Calculated properties

HSE06 predicts that zinc fluorotitanate (ZnTiF6) (C2/m, No. 12) (remark: doubtful) has a directional harmonic mean hole mass ⟨1/mh*⟩⁻¹ of 1.170 m_0.
PBEsol gives Ru10SiGe (C2/m) an E_f of 0.02 eV per atom.